r²SCAN run on Zr2NbSe4 (#12) finished: Vzz at the Zr nucleus = -5.55 ×10²¹ V/m², asymmetry parameter η of the Zr EFG tensor = 0.13, size of the Zr NMR quadrupolar coupling CQ = 23.6 MHz, highest ν_NQR(Zr) = 7.06 MHz, Vzz at the Nb nucleus = -3.43 ×10²¹ V/m², asymmetry parameter η of the Nb EFG tensor = 0.75
r²SCAN run on Cu5Au2 (#12) finished: lightness in the CIE L*a*b* color space = 84, CIELAB a* = 0.00, colour coordinate b* = 9, C* (CIELAB color) = 9
r²SCAN+rVV10 run on Na6MgBr8 (#225) finished: shear modulus G = 13.1 GPa, Young modulus = 32.6 GPa, Poisson's ratio ν = 0.24, theoretical density = 3.31 g/cm^3, bulk modulus B = 21.2 GPa, A^U = 0.30
r²SCAN run on ZrTiZn4 (#216) (remark: metallic, and in good metals electrons carry most of the heat) finished: ratio of bulk modulus to shear modulus = 1.58, longitudinal elastic wave velocity (vl) = 5.50 km/s, transverse sound velocity = 3.22 km/s, mean sound speed = 3.57 km/s, Debye temperature TD = 424 K, minimum lattice contribution to the thermal conductivity = 1.1 W m-1 K-1
HSE06 run on Er2Si2O7 (C2/m) (remark: 4f levels left out) finished: theoretical VBM–CBM gap = 6.59 eV
r²SCAN run on RbKF3 (#74) finished: valence band edge splitting ΔEv between spin channels = 0.00 eV, opposite-spin conduction band edge above the CBM = 5.19 eV
r²SCAN run on Ba2Sr3Si7 (#189) finished: Vzz at the Ba nucleus = -4.67 ×10²¹ V/m², asymmetry parameter η of the Ba EFG tensor = 0.00, size of the Ba NMR quadrupolar coupling CQ = 26.7 MHz, highest ν_NQR(Ba) = 13.3 MHz, Vzz at the Sr nucleus = 1.04 ×10²¹ V/m², asymmetry parameter η of the Sr EFG tensor = 0.83
r²SCAN run on CaPd4Si4 (#137) finished: Vzz at the Ca nucleus = -0.31 ×10²¹ V/m², asymmetry parameter η of the Ca EFG tensor = 0.00, size of the Ca NMR quadrupolar coupling CQ = 0.309 MHz, highest ν_NQR(Ca) = 0.066 MHz, Vzz at the Pd nucleus = 1.13 ×10²¹ V/m², asymmetry parameter η of the Pd EFG tensor = 0.54
r²SCAN run on BaZr4(AsO4)6 (R-3) finished: electron effective mass m* = 3.20 m_0
r²SCAN run on MgHf2Zr3N6 (#12) finished: Im ε_inter at ħω = 3 eV = 2.3, Im ε_inter at ħω = 5 eV = 3.8
r²SCAN+U run on SrCrF4 (C2/c) finished: Vzz at the Sr nucleus = -1.66 ×10²¹ V/m², asymmetry parameter η of the Sr EFG tensor = 0.47, size of the Sr NMR quadrupolar coupling CQ = 12.2 MHz, highest ν_NQR(Sr) = 2.00 MHz, Vzz at the Cr nucleus = 1.99 ×10²¹ V/m², asymmetry parameter η of the Cr EFG tensor = 0.58
r²SCAN+rVV10 run on Mn3CrTe8 (#166) finished: net magnetic moment μ = 0.97 μ_B/atom